First-principles data

formula  symmetry  system  method  remark  result  experiment
wurtzite zinc(II) oxide  #186  uniaxial ε_[1-100] = +1%, ε_⊥ = 0  HISS  -  calculated direct band gap 3.443 eV; strain energy E_s 0.839 meV/atom; σ (uniaxial, tension positive) 2.292 GPa  unstrained ZnO (P63mc): band gap 3.37 eV (300 K)
rhombohedral ordered In0.25Ga0.25Al0.5N  #166  -2% strain applied along the [0001] axis  r2SCAN  -  mean lateral strain ε_lat 0.302 %  -
trigonal GeLu3S2  #164  -  WC  -  density of states within about 0.2 eV of the Fermi energy 0.290 states/eV per atom  -
rhombohedral ordered Zn0.5Hg0.5SiO3  #146  -  SevenNet-l3i5+D3(BJ) (machine-learned potential)  without LO-TO splitting  highest optical phonon frequency at Γ 759 cm⁻¹  -
trigonal AgAl2Au2Sr  #164  -  PBEsol  -  lowest optical phonon frequency at Γ (imaginary shown as negative) 65.06 cm⁻¹; basal-plane resistivity due to electron-phonon scattering at room temperature 8.444 uOhm cm; c-axis resistivity due to electron-phonon scattering at room temperature 117.2 uOhm cm; electron-phonon mass enhancement parameter λ 0.359; average distance an electron travels between collisions at room temperature 14.27 nm  -
tetragonal Bi3Ga2In  #119  -  r2SCAN  doubtful; metallic, and in good metals electrons carry most of the heat; the lattice part leaves out scattering by electrons, so may be too high  lattice contribution to the thermal conductivity normal to the c axis at room temperature 7.283 W/(m K)  -
orthorhombic Ca2S4Th  #65  -  r2SCAN+D3(BJ)-ATM  -  average volume per atom 27 Å³/atom  -
orthorhombic Cr3Ir2PdZr6  #65  -  r2SCAN  without LO-TO splitting  highest optical phonon frequency at Γ 226 cm⁻¹  -
tetragonal CoMo4P  #97  -  optB88-vdW  -  density of states within about 0.2 eV of the Fermi energy 0.993 states/eV per atom  -
cubic Mo2TaTi  #216  -  r2SCAN  -  average volume per atom 16 Å³/atom  -
Sc2Ru4BCSi2  Amm2  -  r2SCAN  -  D_calc 7.173 g/cm³; mean nearest-neighbour distance 2.234 Å; unit-cell edge length a 5.698 Å; unit-cell parameter b 5.694 Å; unit-cell edge length c 8.179 Å; avg. NN distance at the Ru site (4 neighbors) 2.268 Å  -
Fe7Ga  I4/mmm  -  MACE-MPA-0 (machine-learned potential)  -  lowest optical phonon frequency at Γ (imaginary shown as negative) 152.4 cm⁻¹  -
monoclinic ordered In0.6Ga0.2Al0.2P  #8  -  r2SCAN  -  electron effective mass 0.12 m0  -
trigonal BaIrO6Rh  #149  -  HSE06  -  bulk elastic modulus 97 GPa  -
Hf2TiSe3S3  P1  at 6 GPa  PET-OMAD-S+D3(BJ) (machine-learned potential)  without LO-TO splitting  highest optical phonon frequency at Γ 354 cm⁻¹  -
tetragonal CuIrMg4  #97  P = 10 GPa  r2SCAN  -  density of states within about 0.2 eV of the Fermi energy 0.187 states/eV per atom  -
orthorhombic PtZr2  #71  -  LDA  doubtful: it includes the strain energy of another functional's geometry  heat of formation -0.7 eV/atom  -
trigonal ordered Sn0.75Ge0.25S0.5Se1.5  #156  -  rVV10  -  average volume per atom 25 Å³/atom  -
tetragonal Pt3W  #139  P = 5 GPa  HSE06  -  lowest optical phonon frequency at Γ (imaginary shown as negative) 109.7 cm⁻¹  -
In3Ga2AsSb4  R3m  -  r2SCAN+SOC  -  heat of formation -0.3 eV/atom  -
orthorhombic MoN2Ti  #58  -  r2SCAN  -  average volume per atom 10 Å³/atom  -
monoclinic HgPS2Se  #12  using the ZnPSeS2 cell parameters  HSE06+D3  -  mean nearest-neighbour distance 2.163 Å; avg. NN distance at the Hg site (6 neighbors) 2.733 Å  -
InGdPtGe2  I-4m2  -  r2SCAN  without LO-TO splitting  highest optical phonon frequency at Γ 231 cm⁻¹  -
cubic AlLiPdTi  #216  -  PBEsol  -  average volume per atom 14 Å³/atom  -
orthorhombic Cl7RbSc2  #65  +3% biaxial strain parallel to (001)  r2SCAN  -  strain energy E_s 13.70 meV/atom; average in-plane stress (σ_xx + σ_yy)/2 (tensile > 0) 2.586 GPa  -
trigonal ordered ZnS0.8Te0.2  #156  -2% strain applied along the [1-100] axis  HSE12s  -  calculated band gap 1.0 eV  -
triclinic Br4CaCl2Li2Mg  #1  -1% strain applied along the [010] axis  r2SCAN  without LO-TO splitting  highest optical phonon frequency at Γ 294 cm⁻¹  -
orthorhombic yttrium indium oxide (YInO3)  #62  +3% biaxial strain parallel to (001)  r2SCAN  -  lowest optical phonon frequency at Γ (imaginary shown as negative) 75.23 cm⁻¹  -
cubic AlNb6Pt  #200  -  HSE12s  -  calculated band gap 0.0 eV  -
cubic Cu5Sr  #216  using the SrAu5 cell parameters  HSE06  without LO-TO splitting  highest optical phonon frequency at Γ 117 cm⁻¹  -
orthorhombic Cd3PbSe3Te  #25  +3% biaxial strain parallel to (010)  r2SCAN+rVV10  -  calculated band gap 1.4 eV  -
tetragonal Al2InP3  #119  P = 8 GPa  r2SCAN  -  calculated direct band gap 2.006 eV  -